Compound, System, Functional, Remark, Result
homogeneous gas-phase protolytic reaction between IrClF₅ and HCl producing IrCl₂F₄ and HF, -, ωB97M-V//ωB97X-D3(BJ), this method missed its lab check on transition metals' reaction enthalpies; strong spin-orbit coupling is left out, enthalpy change from reactants to products at 298 K -28.5 kJ/mol; ΔGr at 1 bar and 100 °C -30.3 kJ/mol; ΔGr at 1 bar and 200 °C -30.8 kJ/mol; ΔGr at 1 bar and 300 °C -31.4 kJ/mol; ΔGr at 1 bar and 400 °C -31.9 kJ/mol
the gas-phase protolysis Ni(tmeda)Cl2 + (CH3)2NNH2 → Ni(CH3N(CH3)NH)(tmeda)Cl + HCl, tmeda: tetramethylethylenediamine, PBE0-D3(BJ)//ωB97X-D3(BJ), the same calculation in ωB97M-V missed its lab check on transition metals' reaction enthalpies; a ground state's spin is unsure, enthalpy change from reactants to products at 298 K 131.7 kJ/mol
the gas-phase protolysis Sn(CH3)2I2 + HI → Sn(CH3)I3 + CH4, -, ωB97M-V//ωB97X-D3(BJ), -, enthalpy change from reactants to products at 298 K -111.5 kJ/mol; ΔGr at 1 bar and 100 °C -104.0 kJ/mol; ΔGr at 1 bar and 200 °C -101.5 kJ/mol; ΔGr at 1 bar and 300 °C -98.8 kJ/mol; ΔGr at 1 bar and 400 °C -95.8 kJ/mol
gas-phase protolysis ScCp2Cl + N2H4 → Sc(NH2NH)CpCl + CpH, -, ωB97M-V//ωB97X-D3(BJ), this method missed its lab check on transition metals' reaction enthalpies, enthalpy change from reactants to products at 298 K 52.6 kJ/mol; ΔGr at 1 bar and 100 °C 46.7 kJ/mol; ΔGr at 1 bar and 200 °C 45.1 kJ/mol; ΔGr at 1 bar and 300 °C 43.6 kJ/mol; ΔGr at 1 bar and 400 °C 42.0 kJ/mol
GeH₃CH₂CH₃ + Zn(C₂H₅)₂ → GeH₂(CH₂CH₃)₂ + ZnH(C₂H₅) (gas-phase ligand exchange), -, PW6B95-D3(BJ)//ωB97X-D3(BJ), not checked against measurements, enthalpy change from reactants to products at 298 K -11.8 kJ/mol
the gas-phase oxidative addition NbCp(CO)3 + NH3 → NbH(NH2)Cp(CO)3, -, PBE0-D3(BJ)//ωB97X-D3(BJ), the same calculation in ωB97M-V missed its lab check on transition metals' reaction enthalpies, enthalpy change from reactants to products at 298 K -19.8 kJ/mol
homogeneous gas-phase protolytic reaction between Nb(CH₃)₃Cl₂ and N₂H₄ producing Nb(NH₂NH)(CH₃)₂Cl₂ and CH₄, -, ωB97M-V//ωB97X-D3(BJ), this method missed its lab check on transition metals' reaction enthalpies, enthalpy change from reactants to products at 298 K -157.9 kJ/mol; ΔGr at 1 bar and 100 °C -144.9 kJ/mol; ΔGr at 1 bar and 200 °C -142.4 kJ/mol; ΔGr at 1 bar and 300 °C -139.9 kJ/mol; ΔGr at 1 bar and 400 °C -137.5 kJ/mol
the gas-phase protolysis W(NH2)Cl4 + NH3 → W(NH2)2Cl3 + HCl, -, PW6B95-D3(BJ)//ωB97X-D3(BJ), the same calculation in ωB97M-V missed its lab check on transition metals' reaction enthalpies; strong spin-orbit coupling is left out, enthalpy change from reactants to products at 298 K 18.8 kJ/mol
WO₂Cl₂ + BBr₃ → WO₂BrCl + BBr₂Cl (gas-phase ligand exchange), -, PBE0-D3(BJ)//ωB97X-D3(BJ), not checked against measurements, enthalpy change from reactants to products at 298 K -13.5 kJ/mol
the gas-phase protolysis Zr(NH2)F3 + NH3 → Zr(NH2)2F2 + HF, -, PBE0-D3(BJ)//ωB97X-D3(BJ), the same calculation in ωB97M-V missed its lab check on transition metals' reaction enthalpies, enthalpy change from reactants to products at 298 K 109.4 kJ/mol
homogeneous gas-phase protolytic reaction between SiCl(CH₃)₂(NH₂) and NH₃ producing SiCl(CH₃)(NH₂)₂ and CH₄, -, PBE0-D3(BJ)//ωB97X-D3(BJ), -, enthalpy change from reactants to products at 298 K -60.6 kJ/mol
"Ga(C₂H₅)₃ + NH₂ → Ga(C₂H₄)(C₂H₅)₂ + NH₃ (abstraction, gas phase)", -, r2SCAN-D4//ωB97X-D3(BJ), -, enthalpy change from reactants to products at 298 K -76.1 kJ/mol
gas-phase reaction Hf(MeCp)2(CH3)2 + Si(OH)(NH2)3 → Hf(OSi(NH2)3)(MeCp)2(CH3) + CH4, second reactant: a molecular model of a silanol on nitride; surface modeled: silicon nitride, ωB97M-V//ωB97X-D3(BJ), not checked against measurements, enthalpy change from reactants to products at 298 K -197.8 kJ/mol; ΔGr at 1 bar and 100 °C -178.9 kJ/mol; ΔGr at 1 bar and 200 °C -172.3 kJ/mol; ΔGr at 1 bar and 300 °C -165.3 kJ/mol; ΔGr at 1 bar and 400 °C -158.1 kJ/mol
TaH₃I₂ + BH₃ → TaH₄I + BH₂I (gas-phase ligand exchange), -, CCSD(T)//ωB97X-D3(BJ), not checked against measurements, enthalpy change from reactants to products at 298 K 130.6 kJ/mol
gas-phase reaction between AlH(CH₃)₂ and SiHCl yielding the insertion product AlH(SiHClCH₃)(CH₃), -, ωB97M-V//ωB97X-D3(BJ), an atom bridges the metal and another atom in the product, enthalpy change from reactants to products at 298 K -179.8 kJ/mol; ΔGr at 1 bar and 100 °C -116.0 kJ/mol; ΔGr at 1 bar and 200 °C -99.1 kJ/mol; ΔGr at 1 bar and 300 °C -82.4 kJ/mol; ΔGr at 1 bar and 400 °C -65.9 kJ/mol
homogeneous gas-phase protolytic reaction between SiF₄ and HBr producing SiBrF₃ and HF, -, ωB97M-V//ωB97X-D3(BJ), -, enthalpy change from reactants to products at 298 K 64.6 kJ/mol; ΔGr at 1 bar and 100 °C 60.7 kJ/mol; ΔGr at 1 bar and 200 °C 59.5 kJ/mol; ΔGr at 1 bar and 300 °C 58.2 kJ/mol; ΔGr at 1 bar and 400 °C 56.9 kJ/mol
homogeneous gas-phase protolytic reaction between PtF₅I and HI producing PtF₄I₂ and HF, -, PBE0-D3(BJ)//ωB97X-D3(BJ), the same calculation in ωB97M-V missed its lab check on transition metals' reaction enthalpies; strong spin-orbit coupling is left out, enthalpy change from reactants to products at 298 K -140.9 kJ/mol
the gas-phase protolysis Pt(OH)F5 + H2O → Pt(OH)2F4 + HF, -, CCSD(T)//ωB97X-D3(BJ), the same calculation in ωB97M-V missed its lab check on transition metals' reaction enthalpies; a large T1 diagnostic; strong spin-orbit coupling is left out, enthalpy change from reactants to products at 298 K -77.1 kJ/mol
homogeneous gas-phase protolytic reaction between Ta(OH)₂F₃ and H₂O producing Ta(OH)₃F₂ and HF, -, r2SCAN-D4//ωB97X-D3(BJ), the same calculation in ωB97M-V missed its lab check on transition metals' reaction enthalpies, enthalpy change from reactants to products at 298 K 41.6 kJ/mol
gas-phase protolysis Ir(MeCp)(chd) + HBr → Ir(chd)Br + MeCpH, "MeCpH: 1-methylcyclopentadiene, chd: 1,3-cyclohexadiene", ωB97M-V//ωB97X-D3(BJ), this method missed its lab check on transition metals' reaction enthalpies, enthalpy change from reactants to products at 298 K 94.2 kJ/mol; ΔGr at 1 bar and 100 °C 75.3 kJ/mol; ΔGr at 1 bar and 200 °C 70.5 kJ/mol; ΔGr at 1 bar and 300 °C 66.0 kJ/mol; ΔGr at 1 bar and 400 °C 61.6 kJ/mol
gas-phase protolysis RhCp(CO)2 + CH3C(O)OH → Rh(CH3C(O)O)(CO)2 + CpH, -, CCSD(T)//ωB97X-D3(BJ), the same calculation in ωB97M-V missed its lab check on transition metals' reaction enthalpies, enthalpy change from reactants to products at 298 K 65.7 kJ/mol
gas-phase ligand exchange Rh(acac)(cod) + AlCl3 → Rh(cod)Cl + Al(acac)Cl2, "acac: acetylacetonate, cod: 1,5-cyclooctadiene", PBE0-D3(BJ)//ωB97X-D3(BJ), not checked against measurements, enthalpy change from reactants to products at 298 K -91.2 kJ/mol
the gas-phase addition MoO2(acac)2 + HI → MoO(acac)2(OH)I, acac: acetylacetonate, PW6B95-D3(BJ)//ωB97X-D3(BJ), not checked against measurements, enthalpy change from reactants to products at 298 K 20.3 kJ/mol
Ta(CH₃)₃I₂ + Al(CH₃)₃ → Ta(CH₃)₄I + Al(CH₃)₂I (gas-phase ligand exchange), -, r2SCAN-D4//ωB97X-D3(BJ), not checked against measurements, enthalpy change from reactants to products at 298 K 7.1 kJ/mol
oxidative addition reaction Ni(CO)₃ + H₂S → NiH(SH)(CO)₃ in the gas phase, -, r2SCAN-D4//ωB97X-D3(BJ), "the same calculation in ωB97M-V missed its lab check on transition metals' reaction enthalpies; a species has a lower, rearranged form", enthalpy change from reactants to products at 298 K 32.2 kJ/mol
gas-phase ligand exchange Ti(N(CH3)2)4 + AlI3 → Ti(N(CH3)2)3I + Al(N(CH3)2)I2, -, PW6B95-D3(BJ)//ωB97X-D3(BJ), not checked against measurements, enthalpy change from reactants to products at 298 K -65.1 kJ/mol
homogeneous gas-phase protolytic reaction between Rh(NH₂)₂Cl and NH₃ producing Rh(NH₂)₃ and HCl, -, ωB97M-V//ωB97X-D3(BJ), this method missed its lab check on transition metals' reaction enthalpies, enthalpy change from reactants to products at 298 K 54.7 kJ/mol; ΔGr at 1 bar and 100 °C 61.7 kJ/mol; ΔGr at 1 bar and 200 °C 63.1 kJ/mol; ΔGr at 1 bar and 300 °C 64.3 kJ/mol; ΔGr at 1 bar and 400 °C 65.3 kJ/mol
homogeneous gas-phase protolytic reaction between Si(CH₃)(OH)₃ and H₂O producing Si(OH)₄ and CH₄, -, PW6B95-D3(BJ)//ωB97X-D3(BJ), -, enthalpy change from reactants to products at 298 K -115.2 kJ/mol
the gas-phase ligand exchange MoO2I2 + BCl3 → MoO2ClI + BCl2I, -, PW6B95-D3(BJ)//ωB97X-D3(BJ), not checked against measurements, enthalpy change from reactants to products at 298 K 31.5 kJ/mol
Ti(CH₃)Cl₃ + SiCl₄ → TiCl₄ + SiCl₃CH₃ (gas-phase ligand exchange), -, r2SCAN-D4//ωB97X-D3(BJ), not checked against measurements, enthalpy change from reactants to products at 298 K -94.5 kJ/mol
Ta(CH₃)₃Cl₂ + SiCl(CH₃)₃ → Ta(CH₃)₂Cl₃ + Si(CH₃)₄ (gas-phase ligand exchange), -, r2SCAN-D4//ωB97X-D3(BJ), not checked against measurements, enthalpy change from reactants to products at 298 K -43.5 kJ/mol
reaction of Ta(CH₃O)₅ with Si₂H₆ to form Ta(CH₃O)₄(SiH₃) and SiH₃OCH₃ in the gas phase, -, PBE0-D3(BJ)//ωB97X-D3(BJ), not checked against measurements, enthalpy change from reactants to products at 298 K 39.6 kJ/mol